DFT results

* cubic HfRhP [F-43m]: DFT (PBEsol) electron band mass 0.56 m0
* tetragonal Y3O4I [P4/mmm]: DFT (PBEsol) electron band mass 0.92 m0
* tetragonal BeZn3S4 [I-42m]: DFT (r2SCAN) electron band mass 0.24 m0
* CaSnN2 [P4/nmm]: WC electron band mass 0.24 m0
* monoclinic CdZn3Se3Te [Cm]: TASK electron band mass 0.16 m0
* rhombohedral RbSnP [R3m]: DFT (PBEsol) (remark: doubtful) electron band mass 0.34 m0
* trigonal Ba3Al3Ge2SbO14 [P321]: DFT (r2SCAN) electron band mass 0.44 m0
* Mg2CdZnTe4 [Amm2]: r²SCAN+rVV10 electron band mass 0.17 m0
* orthorhombic Sr2PtO4 [Cmmm]: DFT (r2SCAN) electron band mass 1.71 m0
* rhombohedral GaAlB2N4 [R3m]: r²SCAN+rVV10 electron band mass 0.41 m0
* trigonal CsRbLiAlH6 [P3m1]: PBEsol+D3(BJ) electron band mass 0.40 m0
* tetragonal CsLiHgSe2 [I-4m2]: DFT (r2SCAN) electron band mass 0.19 m0
* rhombohedral BaAl2PbO6 [R-3]: DFT (r2SCAN) electron band mass 0.50 m0
* tetragonal Cu2ZnCl4 [P-42m]: GFN1-xTB (tight binding) electron band mass 0.63 m0
* monoclinic CdZn3SeS2Te [Cm]: DFT (r2SCAN) electron band mass 0.15 m0
* monoclinic ZnCdAl4O8 [C2/m]: HISS electron band mass 0.36 m0
* tetragonal Zn2AlPN4 [I-4]: hybrid DFT (HSE06) electron band mass 0.37 m0
* rhombohedral Rb3YCl6 [R-3]: hybrid DFT (HSE06) electron band mass 0.48 m0
* SrSc2HfO6 [R-3]: DFT (PBEsol) electron band mass 1.35 m0
* monoclinic Mg3ZnSeTe3 [Cm]: DFT (PBEsol) electron band mass 0.15 m0
* Ba4NaCuO6 [C2/m]: DFT (r2SCAN) (remark: doubtful) electron band mass 4.85 m0
* tetragonal YLuV2O8 [I-4]: r²SCAN+D3(BJ)-ATM electron band mass 2.67 m0
* Cd2Mg5Se7 [R3m]: mTASK electron band mass 0.27 m0
* tetragonal Ba3BN3 [P4/mmm]: hybrid DFT (HSE06) electron band mass 0.44 m0